Calculated properties

Compound; Case; Method; Remark; Impurity segregation energy from the most stable site in the copper bulk (negative if the impurity is bound) [eV]
interstitial C at the asymmetric 35.4° grain boundary (1 -4 1)/(-11 -4 5) (Σ27) in fcc Cu; site ranked 1 of 65 from the most stable by a learned potential, 1.23 solute atoms per nm²; DFT-PBEsol; "not checked against measurements; the solute changed the boundary's structure; includes a gain of the host's own"; -0.96